Simulation summary

| Compound | Symmetry | Case | Theory | Result |
|---|---|---|---|---|
| monoclinic Ga₂SeTe₂ | #9 | -1% biaxial strain in the (010) plane | PBEsol | mean atomic volume 28.5 A^3/atom |
| cubic ZrV₄W | #216 | at 9 GPa | OFR2 | mean atomic volume 14.4 A^3/atom |
| orthorhombic TaTiSi₂ | #38 | - | HSE06 | transverse sound velocity vt of the polycrystalline aggregate 3.596 km/s; Debye temperature (elastic) 485.4 K |
| tetragonal ordered Ba₀.₅Sr₀.₅TaNO₂ | #107 | - | PBEsol | formation energy -2.44 eV/atom |
| rhombohedral BaCdSe₂O₆ | #148 | - | HSE06 | calculated energy band gap 5.40 eV |
| WC-type niobium(III) nitride | - | -1% uniaxial strain along [11-20] | PBEsol | density of states N(E) averaged over approximately EF ± 0.2 eV 0.120 states/eV per atom; strain energy 1.869 meV per atom; uniaxial normal stress (compression negative) -5.439 GPa |
| hexagonal Zn₃InAl | #186 | - | PET-OMat-S (machine-learned potential) | bulk modulus K 55 GPa |
| rhombohedral Li₂NbSbO₆ | #148 | - | optPBE-vdW | average electron effective mass 0.70 m0 |